{"compound": "KCa₄Fe₂TiSbO₁₁", "space_group": "P2₁", "method": "DFT-r2SCAN", "ΔH_f [eV atom⁻¹]": -2.58}
{"compound": "Sr₆Zn₃In₂Sn₂Se₁₆", "space_group": "I2₁3", "method": "r2SCAN+rVV10", "ΔH_f [eV atom⁻¹]": -1.34}
{"compound": "Zn₁₅Ni₁₃Co₂O₃₀(OH)₂", "space_group": "Cm", "method": "r2SCAN+U", "ΔH_f [eV atom⁻¹]": -1.37}
{"compound": "AgAlP₂S₆", "space_group": "P2₁", "method": "r2SCAN+rVV10", "ΔH_f [eV atom⁻¹]": -0.53}
{"compound": "ordered Hf₁.₅Ti₀.₅N", "space_group": "Amm2", "method": "DFT-r2SCAN", "ΔH_f [eV atom⁻¹]": -1.35}
{"compound": "Cs₃RbTlAl₃S₈", "space_group": "C2", "method": "DFT-r2SCAN", "ΔH_f [eV atom⁻¹]": -1.34}
{"compound": "Tl₂TiF₆", "space_group": "P3̄m1", "method": "DFT-r2SCAN", "ΔH_f [eV atom⁻¹]": -3.00}
{"compound": "AgAu₂Sc₆Ga₃O₁₅", "space_group": "Cm", "method": "DFT-r2SCAN", "ΔH_f [eV atom⁻¹]": -2.74}